DFT results

## cyclo[C(CHCHO)CHCHCHCH]* → cyclo[C(CHCH)CHCHCHCH]* + O* on Rh(100)
optB88-vdW//rev-vdW-DF2 results
remark: not checked against measurements
reaction energy for separately adsorbed reactants and products: 0.02 eV

## (0001)-oriented wurtzite Zn0.67Mg0.33O between short-circuited silicon-terminated NiSi2(111) electrodes, film 8 cation layers thick, zigzag-chain ordering of the rarer cation, CaF2-type NiSi2 coherently strained to the film, abrupt monodomain model
HSE06 band edges on the r2SCAN+rVV10 line-up results
remark: this method missed its lab check; carriers spilled into the film in r2SCAN+rVV10, so barriers and fields reflect a pinned band edge, not the interface
electron injection barrier at the electrode from which the polarization points away: 0.09 eV
n-type Schottky barrier with polarisation pointing towards the interface: 0.10 eV
Φ_p (P pointing away from the interface): 3.37 eV
p-type Schottky barrier with polarisation pointing towards the interface: 3.37 eV